Simulation summary

When chalcopyrite silver indium diselenide [I-42d, tetragonal] is calculated with r2SCANh, the net moment is 0.00 μB per atom.
When rhombohedral Ga₄SeS₃ [R3m, rhombohedral] is calculated with DFT (r2SCAN), the net moment is 0.00 μB per atom.
We ran r2SCAN+rVV10 on trigonal lanthanum bismuth oxide (LaBi₃O₉) [P-31m, trigonal] and found that its net moment is 0.00 μB per atom.
When monoclinic silver sulfide (AgS₂) [P2₁/c, monoclinic] is calculated with r2SCAN+rVV10, the net moment is 0.00 μB per atom.
We ran r2SCAN+rVV10 on LiTlBa2Mg4W2O8(PO4)4 [C2/m] and found that its net moment is 0.00 μB per atom.
We ran DFT (r2SCAN) on monoclinic lithium nickel molybdenum oxide (LiNi₇Mo₈O₃₂) [P2, monoclinic] (remark: the magnetic order is undecided) and found that its net moment is 0.11 μB per atom.
We ran DFT (r2SCAN) on W3TeS5 [Pnma] and found that its net moment is 0.00 μB per atom.
We ran DFT (r2SCAN) on SrZn2F6 [P-31m] and found that its net moment is 0.00 μB per atom.